Calculated properties

- V2Tl (I4/mmm, #139): PBEsol mean density of states in a window of roughly ±0.2 eV centred on EF 0.688 states/eV per atom, mean Fermi speed 3.547 10⁵ m/s, polycrystalline shear modulus in the Voigt-Reuss-Hill approximation 85.47 GPa, isotropic Young's modulus in the Voigt–Reuss–Hill (VRH) scheme 214.3 GPa, elastic constant C11 247.9 GPa, elastic constant C12 114.7 GPa
- SrPbSb2O4Cl2 (Amm2): LDA CBM effective mass 0.58 mₑ
- TiWMo2Si8 (P4/mmm): PBEsol bulk resistivity at room temperature 21.0 μΩ·cm
- Mg3TaIr4 (P4/mmm, #123): HSE06 computed bandgap energy 0.00 eV
- Pt3Cu2 (R-3m, #166), at a pressure of 12 GPa: MEAM (force field) minimum optical phonon frequency ω_min at the Γ point (imaginary modes negative) 48.91 cm⁻¹
- Sc3Au2Zn (P4/mmm, #123): MACE-MPA-0 (machine-learned potential) bulk modulus K 77 GPa
- Mg2Cd (C2/c): WC mean density of states in a window of roughly ±0.2 eV centred on EF 0.317 states/eV per atom
- Zn2AsBr (I-42d): PBEsol volume per atom 24.4 Å3/atom
- Mg3YCu4 (P4/mmm): MS2 (remark: doubtful: it includes the strain energy of another functional's geometry) enthalpy of formation -0.06 eV atom⁻¹
- Ni3InC (Pm-3m): HSE06 bulk modulus K 208 GPa
- ordered Mg0.25Zn0.75O (Cmmm, #65), -2.4% uniaxial deformation along [100], cell otherwise fixed: r2SCAN mean nearest-neighbour (NN) spacing 2.099 angstrom, smallest first-neighbour distance of oxygen 2.088 angstrom, first-shell O bond distance (max.) 2.156 angstrom
- BaCaCu (I4mm, #107): r2SCAN resistivity–mean free path product in the basal plane 16.64 10⁻¹⁶ Ω m², ρλ product along [001] 20.41 10⁻¹⁶ Ω m²
- TiVNi2Si4 (P4/mmm, #123): r2SCAN (remark: without LO-TO splitting) top zone-centre optical mode 411 cm⁻¹
- CaPtGaAl2 (I4mm, #107): PET-OMat-S (machine-learned potential) (remark: without LO-TO splitting) top zone-centre optical mode 306 cm⁻¹
- MgGeN2 (I-42d, #122), at a pressure of 6 GPa: PBEsol (remark: without LO-TO splitting) top zone-centre optical mode 767 cm⁻¹
- ordered TlHf0.5Zr0.5S2Cl (Pm, #6): r2SCAN enthalpy of formation -1.57 eV atom⁻¹